At the HSE06 at r²SCAN's lattice level, Be$_\text{Zr}$ in monoclinic ZrO$_2$ (charge state -2, C1 symmetry) shows a ⟨d(Be–O)⟩ over 3 O neighbors of the defect Be of 1.549 Å.